Computed values

1. IrPtB(100) surface (Pnma): r2SCAN+rVV10 surface energy per unit area 2.1 J/m²
2. Rb4TiO4(31-2) surface (P-1): r2SCAN meta-GGA surface energy per unit area 0.3 J/m²